[rev-vdW-DF2] alpha-cristobalite SiO2 (101) surface carrying 4.9 × 10¹⁴ single silanols/cm², band of the Si-O stretch of OH bonded to Si (mixed with the bend of OH bonded to Si; motion of the slab's own bonds; the lower in wavenumber of 2 such; one mode per cell) at the reacting site after the step O-H* + HfCp2Cl2 → O-Hf(C5H5)2Cl* + HCl, simulation cell of 1.6 nm² (remark: not checked against measurements; the product may have lower forms): infrared intensity (per cell, field normal to the surface) = 22 km/mol
[DFT (PBEsol)] Si(110) with adsorbed H covering the rest of the surface, band of the Ge-Si stretch of SiH3 bonded to Ge (one mode per cell) at the reacting site after the step SiH4(g) → SiH3* + H* (at two bonded surface atoms (bare Ge and bare Ge)), simulation cell of 1.3 nm² (remark: not checked against measurements; the product may have lower forms): infrared intensity (per cell, field normal to the surface) = 0.0 km/mol
[r²SCAN+rVV10] amorphous Si3N4 with 4.3 NH2/nm² and 4.3 NH/nm², band of the rock of NH2 bonded to Si (3 modes per cell) at the reacting site before the step N-H* + Hf(NMe2)4 → N-Hf(NMe2)3* + HNMe2, simulation cell of 1.2 nm² (remark: not checked against measurements; one small patch, and a learned potential made the glass): infrared intensity (per cell, field normal to the surface) = 8.7 km/mol